We ran PBEsol on PtPdAgAl in #99 and found that its density of states within about 0.4 eV of the Fermi energy is 0.265 states/eV per atom.

When a neutral Ag-on-Au antisite (site 1 of 3) in Sr₂Au₄AgGa₃ in #21 (simulation box of 30 atoms) is calculated with r2SCAN, the density of states within about 0.4 eV of the Fermi energy is 0.400 states/eV per atom.

When a neutral Mn-on-Ir antisite in VMnIrNi in #47 (simulation box of 32 atoms) is calculated with r2SCAN+rVV10 (remark: doubtful), the density of states within about 0.4 eV of the Fermi energy is 0.767 states/eV per atom, the spin polarization ratio near the Fermi energy is -37.01 %, the net spin magnetization integrated over the cell is 21.75 μB and the maximum site-projected spin moment is 3.447 μB.

When Ag substituting for Mg in MgY4AuZn2 in R-3m (1 in 4) is calculated with HSEsol, the density of states within about 0.4 eV of the Fermi energy is 0.568 states/eV per atom.

We ran r2SCAN+SOC on Ir substituting for Mo in MoN in P3m1 (1 in 18) and found that its density of states within about 0.4 eV of the Fermi energy is 0.491 states/eV per atom.

When Sc-site W in ScZrRh₂ in #123 (1-in-8 replacement) is calculated with r2SCAN+SOC, the density of states within about 0.4 eV of the Fermi energy is 0.632 states/eV per atom.

When Bi-site Sn in CsKPb₂Bi₂ in #8 (1-in-12 replacement) is calculated with vdW-DF-cx, the density of states within about 0.4 eV of the Fermi energy is 0.210 states/eV per atom.

When a neutral Bi-on-Te antisite in Y₄GeBi₂Te in #10 (simulation box of 32 atoms) is calculated with PBEsol, the density of states within about 0.4 eV of the Fermi energy is 0.250 states/eV per atom.

When Nb-site Pb (12-fold site) in Nb₃B₂ in #127 (doped with 16.7% lead) is calculated with r2SCAN+SOC, the density of states within about 0.4 eV of the Fermi energy is 0.456 states/eV per atom.

We ran BEEF-vdW on Sn-site Bi in Gd₂Au₂Sn in #127 (1-in-6 replacement) and found that its density of states within about 0.4 eV of the Fermi energy is 1.395 states/eV per atom, its spin polarization ratio near the Fermi energy is -64.65 %, its net spin magnetization integrated over the cell is 84.78 μB and its maximum site-projected spin moment is 6.755 μB.

When Hf-site Zr in HfTiP in #157 (1-in-9 replacement) is calculated with PBEsol, the density of states within about 0.4 eV of the Fermi energy is 0.807 states/eV per atom.

We ran PBEsol on Mg substituting for Ti (site 2 of 2) in D024 TiPt3 in P63/mmc (1 in 12) and found that its density of states within about 0.4 eV of the Fermi energy is 0.481 states/eV per atom.

When Nb-site W in NbB₃ in #15 (doped with 25% tungsten) is calculated with PBEsol, the density of states within about 0.4 eV of the Fermi energy is 0.253 states/eV per atom.

We ran M11-L on Y6SiS5 in C2/m and found that its density of states within about 0.4 eV of the Fermi energy is 0.431 states/eV per atom.

When Hf substituting for Ba (site 2 of 3) in Ba3LaTi4O12 in P4/mmm (1 in 6) is calculated with HSE06, the density of states within about 0.4 eV of the Fermi energy is 0.271 states/eV per atom.

When a neutral Ni self-interstitial in SrNiSi in #129 (simulation box of 24 atoms) is calculated with r2SCAN, the density of states within about 0.4 eV of the Fermi energy is 0.598 states/eV per atom.

When a neutral Ge-site vacancy (site 3 of 8) in Sn₃Ge₄ in #8 (simulation box of 42 atoms) is calculated with PBEsol (remark: doubtful: it relaxed to a cell whose proportions differ from the given one's by over 8%), the density of states within about 0.4 eV of the Fermi energy is 0.197 states/eV per atom.

When Hf₂ZrS₄Te₂ in #164 is calculated with r2SCAN+D3(BJ)-ATM, the density of states within about 0.4 eV of the Fermi energy is 0.212 states/eV per atom.

We ran rSCAN on SrAlO₃ in #221 and found that its density of states within about 0.4 eV of the Fermi energy is 0.708 states/eV per atom.

We ran TM on Au₅Sb₃ in #25 (remark: doubtful) and found that its density of states within about 0.4 eV of the Fermi energy is 0.348 states/eV per atom.

When BaCaCuO₃ in #12 is calculated with r2SCAN+D3(BJ)-ATM, the density of states within about 0.4 eV of the Fermi energy is 0.123 states/eV per atom.

When Sc₃AsTe₃ in #11 is calculated with MS-PBEl, the density of states within about 0.4 eV of the Fermi energy is 0.170 states/eV per atom.

When Mg-site Mn in D019 Mg₃Y (1-in-18 replacement) is calculated with AM05, the density of states within about 0.4 eV of the Fermi energy is 0.819 states/eV per atom, the spin polarization ratio near the Fermi energy is -5.53 %, the net spin magnetization integrated over the cell is 3.608 μB and the maximum site-projected spin moment is 3.812 μB.

When TaPd₃ in #194 is calculated with vdW-DF3-opt2, the density of states within about 0.4 eV of the Fermi energy is 0.465 states/eV per atom.

We ran r2SCAN+rVV10 on Te-site Br in Sc₇Te in #63 (1-in-4 replacement) and found that its density of states within about 0.4 eV of the Fermi energy is 1.173 states/eV per atom.

When a neutral Cu-site vacancy in Pt₇Cu₂ in #162 (simulation box of 27 atoms) is calculated with r2SCAN, the density of states within about 0.4 eV of the Fermi energy is 1.051 states/eV per atom.

When La substituting for Y in Mg3Y3Pt2Al in P31m (1 in 9) is calculated with WC, the density of states within about 0.4 eV of the Fermi energy is 0.683 states/eV per atom.

We ran OFR2 on a neutral Ga vacancy (next to 2 N) in Ga5NAs4 in Imm2 (30-atom cell) and found that its density of states within about 0.4 eV of the Fermi energy is 0.254 states/eV per atom.

We ran BLYP on Sr₂Ni₄Ga₃Sn in #21 and found that its density of states within about 0.4 eV of the Fermi energy is 0.592 states/eV per atom.

We ran LDA on P-site Sn (site 1 of 3) in Ga₂Al₆N₅P₃ in #8 (1-in-9 replacement) and found that its density of states within about 0.4 eV of the Fermi energy is 0.135 states/eV per atom.

When Cr-site Zn (site 2 of 3) in chromium sesquiselenide in #163 (1-in-16 replacement) is calculated with LDA, the density of states within about 0.4 eV of the Fermi energy is 0.381 states/eV per atom, the net spin magnetization integrated over the cell is 44.02 μB and the maximum site-projected spin moment is 3.278 μB.

We ran r2SCAN on Mo-site Gd in alpha-molybdenum diboride in #191 (1-in-8 replacement) and found that its density of states within about 0.4 eV of the Fermi energy is 0.428 states/eV per atom, its spin polarization ratio near the Fermi energy is -1.38 %, its net spin magnetization integrated over the cell is 6.227 μB and its maximum site-projected spin moment is 6.876 μB.